Simulation summary

r²SCAN+rVV10, from the optical spectrum gives rhombohedral Li₄F₃ (space group R3̄m) a free-carrier plasma frequency ω_p of 3.35 eV.
r²SCAN, from the optical spectrum gives Ta5GeB2 (space group I4/mcm) a free-carrier plasma frequency ω_p of 3.56 eV.
PBEsol, from the optical spectrum predicts that tetragonal Ca₄InO₅ (space group I4/m) (wavelength: 633, thickness: 10) has a free-carrier plasma frequency ω_p of 2.17 eV.
r²SCAN, from the optical spectrum gives orthorhombic Sc₂TaCo₃ (space group Cmmm) a free-carrier plasma frequency ω_p of 3.65 eV.
r²SCAN, from the optical spectrum gives YHf2N3 (space group P-3m1) a free-carrier plasma frequency ω_p of 6.83 eV.
r²SCAN, from the optical spectrum predicts that hexagonal TaV₂W₂Si₁₀ (space group P6₂22) has a free-carrier plasma frequency ω_p of 1.86 eV.
r²SCAN+rVV10, from the optical spectrum gives monoclinic Ag₂TeSe₂ (space group C2/m) a free-carrier plasma frequency ω_p of 3.19 eV.
r²SCAN, from the optical spectrum predicts that orthorhombic Cu₅Au (space group Cmmm) has a free-carrier plasma frequency ω_p of 8.19 eV.